When Sr2HfTiO6 (Amm2) (-0.75% biaxial strain in the (001) plane) is calculated with MACE-MPA-0 (machine-learned potential), the volume is 13.3 Å³ per atom.
When LaIr3Pb2 (P6/mmm) is calculated with PBEsol, the lowest optical phonon at the zone centre (negative if imaginary) is -68.81 cm⁻¹.
When LaFe3Si2 (No. 191) (-1.2% equibiaxial strain in (0001)) is calculated with rSCAN, the volume is 15.1 Å³ per atom.
When Zn6SeS2Te3 (No. 157) (+1.6% equibiaxial strain in (0001)) is calculated with Stillinger-Weber (force field), the lowest optical phonon at the zone centre (negative if imaginary) is 80.74 cm⁻¹.
When Pb3SnRu2O9 (No. 123) (+1.5% biaxial strain in (110), no Poisson relaxation) is calculated with PBEsol (remark: doubtful), the energy relative to the unstrained cell is 6.264 meV/atom.
When Mn3InSn (No. 62) is calculated with PBE, the volume is 17.2 Å³ per atom.
When ordered In0.5Ga0.5P (No. 156) (uniaxial strain ∥ [0001]: +2%, transverse dimensions constant) is calculated with PBEsol, the mean distance to the nearest neighbour is 2.425 Å, the shortest distance from In to its first shell of neighbours is 2.505 Å and the longest distance from In to its first shell of neighbours is 2.576 Å.
When ordered MoS0.75SeTe0.25 (No. 6) (under uniaxial strain of -1% in the [010] direction) is calculated with PET-OMAD-S+D3(BJ) (machine-learned potential), the volume is 18.1 Å³ per atom.
We ran PBEsol on InGa2N3 (No. 8) (-3% biaxial strain in (001), no Poisson relaxation) and found that its mean distance to the nearest neighbour is 1.935 Å, its shortest distance from In to its first shell of neighbours is 2.049 Å and its longest distance from In to its first shell of neighbours is 2.104 Å.
When BiVO4 (P-4m2) is calculated with LAK, the density of states within about 0.2 eV of the Fermi level is 0.245 states/eV per atom.
We ran PBEsol+D3 on a nanosheet of ordered AsOCl0.5Br0.5 and found that its ionization potential is 6.85 eV.
We ran r2SCAN on Cu6SeS5 (No. 8) (-2.4% biaxial strain in (010), no Poisson relaxation) and found that its density of states within about 0.4 eV of the Fermi level is 0.326 states/eV per atom and its mean in-plane stress, positive in tension is -5.058 GPa.
When NbWMo2 (P2/m) (-2% biaxial strain in the (001) plane) is calculated with PBE, the density of states within about 0.2 eV of the Fermi level is 0.476 states/eV per atom, the mean Fermi velocity is 7.232 10⁵ m/s, the energy relative to the unstrained cell is 16.04 meV/atom and the mean in-plane stress, positive in tension is -8.046 GPa.
When ZrSnSe4 (No. 10) (with the lattice vectors of ZrPtSe4) is calculated with PBE+D3(BJ), the density of states within about 0.2 eV of the Fermi level is 0.125 states/eV per atom.
When In2GaAs2Sb (No. 107) is calculated with PET-MAD-S 1.6 (machine-learned potential), the energy of formation is -0.01 eV per atom.
When La2CoCuSb4 (No. 115) is calculated with PBE (remark: doubtful: it includes the strain energy of another functional's geometry), the energy of formation is -0.63 eV per atom.
When rutile TiO2 (P42/mnm) (+1% biaxial strain in the (001) plane, other dimensions held) is calculated with PBEsol, the mean distance to the nearest neighbour is 1.949 Å, the shortest distance from O to its first shell of neighbours is 1.949 Å and the longest distance from O to its first shell of neighbours is 2.002 Å.
When TiTa5C6 (P-3m1) is calculated with PBE (remark: doubtful: it includes the strain energy of another functional's geometry), the energy of formation is -0.72 eV per atom.
We ran r2SCAN on ordered Ge1.5Si1.5N4 (No. 6) (+1.6% equibiaxial strain in (001)) and found that its volume is 11.6 Å³ per atom.
We ran GFN1-xTB (tight binding) on ordered Sn0.5Ge0.5 (No. 186) (+2.4% equibiaxial strain in (11-20)) and found that its energy relative to the unstrained cell is 10.80 meV/atom and its mean in-plane stress, positive in tension is 2.509 GPa.
We ran PET-OMat-S (machine-learned potential) on Zr3VB4 (No. 6) and found that its energy of formation is -0.67 eV per atom.
We ran Tersoff (force field) on GeSi5 (No. 51) (uniaxial strain ∥ [010]: -2.4%, transverse dimensions constant) and found that its energy relative to the unstrained cell is 6.575 meV/atom and its uniaxial stress, positive in tension is -4.324 GPa.
When Ni2CoPtAl4 (P4/mmm) is calculated with MACE-MPA-0 (machine-learned potential), the elastic constant C44 is 102.4 GPa, the Poisson's ratio (Hill average) is 0.337, the longitudinal speed of sound in a polycrystal is 5.875 km/s, the transverse speed of sound in a polycrystal is 2.912 km/s and the elastic Debye temperature is 418.7 K.
When Ta3W2C5 (No. 139) (+1.6% equibiaxial strain in (001)) is calculated with r2SCAN, the calculated band gap is 0.00 eV.